DFT results

Calculations on an O atom (bonded to 3 In and 1 Zn; 2.60 Å from the defect) at an O vacancy (charge +2; the missing O was bonded to 3 In; nearest metals In at 2.3 Å, In at 2.4 Å, In at 3.0 Å, Ga at 3.5 Å and In at 3.6 Å) in low-density non-crystalline InGaZnO4 (mass density 5.53 g/cm³) with r2SCAN (remark: not checked against measurements; a learned potential made the glass; includes a lasting rearrangement of the glass; without the cell's charged background, about 0.2 eV higher per unit of positive charge; with the core hole its sign may differ) yield an initial-state oxygen 1s core-electron binding energy minus its mean value in the film without defects of 0.04 eV and an O 1s BE shift (initial state only, same atom, defective minus pristine) of 0.61 eV.